Computed values

compound & case & theory & remark & annealed-surface reaction energy, separated reactants to adsorbed products [eV] \\
\hline
pristine Mo(110) & reaction Ru(EtCp)(NC4H4) → C11H12NRu* + H* (by C-H scission; Ru(EtCp)(NC4H4) = (ethylcyclopentadienyl)(pyrrolyl)ruthenium), 1.12 nm² cell & optB88-vdW//r2SCAN+rVV10 & not checked against measurements & -4.89 \\